Calculated properties

GGA-PBEsol gives Fe<sub>2</sub>Co<sub>2</sub>Pd<sub>3</sub> (No. 160) (+0.8% isotropic strain within the (0001) plane) a volume per atom of 12.9 A^3/atom.
MACE-MPA-0 (machine-learned potential) gives In<sub>2</sub>CS (No. 122) (under uniaxial strain of +3% in the [110] direction) a volume per atom of 21.0 A^3/atom.